Calculated properties

r2SCAN+U predicts that ZnNiVO₄ (Imma) has a mean Bader charge (Zn) of 1.36 e, a mean Bader charge (Ni) of 1.33 e, a mean Bader charge (V) of 2.21 e and a mean Bader charge (O) of -1.22 e.
r2SCAN+rVV10 gives LiAgMgBr₄ (Imma) a mean Bader charge (Li) of 0.91 e, a mean Bader charge (Ag) of 0.50 e, a mean Bader charge (Mg) of 1.71 e and a mean Bader charge (Br) of -0.78 e.
r2SCAN predicts that Rh₂ZnIn (Fm3̄m) has a mean Bader charge (Rh) of -0.59 e, a mean Bader charge (Zn) of 0.46 e and a mean Bader charge (In) of 0.73 e.
r2SCAN predicts that Pu₃BiH₃ (Pm3̄n) has a mean Bader charge (Pu) of 1.12 e, a mean Bader charge (Bi) of -1.42 e and a mean Bader charge (H) of -0.65 e.
r2SCAN gives Sr₃Cu₂Sn₄ (C2/m) a mean Bader charge (Sr) of 1.41 e, a mean Bader charge (Cu) of -0.51 e and a mean Bader charge (Sn) of -0.80 e.
r2SCAN predicts that Rb2Al2O(PO4)2 (P-1) has a mean Bader charge (Rb) of 0.90 e, a mean Bader charge (Al) of 2.58 e, a mean Bader charge (P) of 3.89 e and a mean Bader charge (O) of -1.64 e.
r2SCAN gives AgInS₂ (AIS) (R3m) a mean Bader charge (Ag) of 0.44 e, a mean Bader charge (In) of 1.44 e and a mean Bader charge (S) of -0.94 e.
r2SCAN gives NaSrScF₆ (P3̄1c) a mean Bader charge (Na) of 0.90 e, a mean Bader charge (Sr) of 1.75 e, a mean Bader charge (Sc) of 2.24 e and a mean Bader charge (F) of -0.82 e.